{"compound": "GeSi6C", "space_group": "P3m1", "system": "+0.5% biaxial strain in the (0001) plane", "method": "r2SCAN", "remark": "without LO-TO splitting", "highest optical phonon frequency at Γ [1/cm]": 643}
{"compound": "Mg1 O2 Tl2", "space_group": "R-3m, No. 166", "method": "r2SCAN+D3(BJ)", "remark": "without LO-TO splitting", "highest optical phonon frequency at Γ [1/cm]": 496}
{"compound": "Hf2 Si2 Ti1 Zr1", "space_group": "Fmm2, No. 42", "method": "PET-OMAD-S (machine-learned potential)", "remark": "without LO-TO splitting", "highest optical phonon frequency at Γ [1/cm]": 357}
{"compound": "Al5AsSb4", "space_group": "I-4m2", "method": "PET-OMAD-S (machine-learned potential)", "remark": "without LO-TO splitting", "highest optical phonon frequency at Γ [1/cm]": 341}
{"compound": "Cr1 Nb7", "space_group": "Cmmm, No. 65", "method": "HSE06", "remark": "without LO-TO splitting", "highest optical phonon frequency at Γ [1/cm]": 242}
{"compound": "As2 Bi1 Cs1 Zn4", "space_group": "P4/mmm, No. 123", "system": "at 2 GPa", "method": "LDA", "remark": "without LO-TO splitting", "highest optical phonon frequency at Γ [1/cm]": 224}
{"compound": "CH3Cl", "space_group": "Cmc2_1, No. 36", "system": "at 6 GPa", "method": "HSE06+D3", "remark": "without LO-TO splitting", "highest optical phonon frequency at Γ [1/cm]": 3234}
{"compound": "S1 Sb2", "space_group": "P4/nmm, No. 129", "method": "HSE06+D3(BJ)", "remark": "without LO-TO splitting", "highest optical phonon frequency at Γ [1/cm]": 247}
{"compound": "Au1 La1 Sn1", "space_group": "P6_3mc, No. 186", "system": "+2% biaxial strain in the (0001) plane, other dimensions held", "method": "PBEsol", "remark": "without LO-TO splitting", "highest optical phonon frequency at Γ [1/cm]": 140}
{"compound": "Cd1 Mg2 S5 Zn2", "space_group": "I-4m2, No. 119", "method": "r2SCAN", "remark": "without LO-TO splitting", "highest optical phonon frequency at Γ [1/cm]": 415}
{"compound": "SrInGe", "space_group": "C2/m", "method": "SevenNet-0 (machine-learned potential)", "remark": "without LO-TO splitting", "highest optical phonon frequency at Γ [1/cm]": 128}
{"compound": "SnGe3O6", "space_group": "R3", "system": "at 1.5 GPa", "method": "rVV10", "remark": "without LO-TO splitting", "highest optical phonon frequency at Γ [1/cm]": 608}
{"compound": "Se1 Te1 Ti1", "space_group": "P-3m1, No. 164", "method": "BEEF-vdW", "remark": "without LO-TO splitting", "highest optical phonon frequency at Γ [1/cm]": 281}
{"compound": "Zr2VAl3", "space_group": "R-3m", "system": "+2.4% uniaxial strain along [0001]", "method": "PET-OMat-S (machine-learned potential)", "remark": "without LO-TO splitting", "highest optical phonon frequency at Γ [1/cm]": 446}
{"compound": "As2 Fe2 O7", "space_group": "C2/m, No. 12", "method": "PBEsol", "remark": "without LO-TO splitting", "highest optical phonon frequency at Γ [1/cm]": 849}
{"compound": "F2 Mn2 O1 Sr2 Te2", "space_group": "I4/mmm, No. 139", "system": "-1.5% uniaxial strain along [110]", "method": "r2SCAN", "remark": "without LO-TO splitting", "highest optical phonon frequency at Γ [1/cm]": 368}